PBE gives CsCl-type NiMn a net magnetic moment μ of 2.2 Bohr magnetons per atom.